When Tc3NiPd2 (Pmmn) is calculated with r2SCAN, the bulk modulus B0 is 252 GPa.
We ran r2SCAN on La2AuAs4 (Pm) and found that its bulk modulus B0 is 75 GPa.
We ran r2SCAN on silver fluoride (P6_3/mmc) and found that its bulk modulus B0 is 72 GPa. Experiment gives AgF (6-coordinated, Fm-3m) a bulk modulus of 61 GPa.
When ZnAl2 (P-3m1) is calculated with r2SCAN, the bulk modulus B0 is 91 GPa.
We ran r2SCAN on ScNiP (Pnma) and found that its bulk modulus B0 is 158 GPa.
When NaTa10Nb4W7Bi2 (P4/mmm) is calculated with r2SCAN, the bulk modulus B0 is 143 GPa.
We ran r2SCAN on Sc4Pb3 (I-43d) and found that its bulk modulus B0 is 70 GPa.
We ran r2SCAN+rVV10 on Ta8Mo4AsSe23 (P1) and found that its bulk modulus B0 is 48 GPa.
When Ni2CuZn (P4/mmm) is calculated with r2SCAN, the bulk modulus B0 is 178 GPa.
When Bi4Sb2Te3 (P-3m1) is calculated with r2SCAN+D4, the bulk modulus B0 is 33 GPa.
When Ba3GeO4 (R3m) is calculated with r2SCAN, the bulk modulus B0 is 65 GPa.
When HfSiTe (P4/nmm) is calculated with r2SCAN+D4, the bulk modulus B0 is 49 GPa.
When tantalum diselenide (Pmma) is calculated with r2SCAN+D4, the bulk modulus B0 is 30 GPa. Measurements on TaSe2 (phase not stated) find a bulk modulus of 44 GPa.
We ran r2SCAN+D4 on LiSbS2 (Pnma) and found that its bulk modulus B0 is 35 GPa.
We ran r2SCAN+rVV10 on ZnInGa2As3Te (Pc) and found that its bulk modulus B0 is 64 GPa.
When tantalum(V) nitride (Cmcm) is calculated with r2SCAN, the bulk modulus B0 is 259 GPa.
When Ba2In2Se5 (Pbca) is calculated with r2SCAN+rVV10, the bulk modulus B0 is 33 GPa.
We ran r2SCAN on magnesium metavanadate (P-3) and found that its bulk modulus B0 is 127 GPa.
When Mg2Al2Ge2O9 (P-3c1) is calculated with r2SCAN, the bulk modulus B0 is 200 GPa.
When Sc2N (R-3m) is calculated with r2SCAN, the bulk modulus B0 is 106 GPa.
We ran r2SCAN on Ru5Si (P-62m) and found that its bulk modulus B0 is 310 GPa.
When Sn2Nb2O7 pyrochlore is calculated with r2SCAN+rVV10, the bulk modulus B0 is 155 GPa.
We ran r2SCAN on TbNi2Ge2 (I4/mmm) and found that its bulk modulus B0 is 131 GPa.
We ran r2SCAN+rVV10 on Ti9S28 (P321) and found that its bulk modulus B0 is 41 GPa.
We ran r2SCAN on Na7Y2(P3O10)(P2O7)2 (P2/c) and found that its bulk modulus B0 is 49 GPa.
When Pt2Te3 (R-3m) is calculated with r2SCAN+D4, the bulk modulus B0 is 61 GPa.
We ran r2SCAN on Ca2GeN2 (P42/mbc) and found that its bulk modulus B0 is 86 GPa.
We ran r2SCAN+U on Pb5V3O13 (P-1) and found that its bulk modulus B0 is 59 GPa.
When NaBa4AgAs2Te2 (Pmmn) is calculated with r2SCAN+rVV10, the bulk modulus B0 is 37 GPa.
We ran r2SCAN on Os5Si4 (R-3m) and found that its bulk modulus B0 is 274 GPa.
We ran r2SCAN+rVV10 on Li2AgAsS4 (I-4) and found that its bulk modulus B0 is 41 GPa.
When Zn2TeSe (R3m) is calculated with r2SCAN, the bulk modulus B0 is 56 GPa.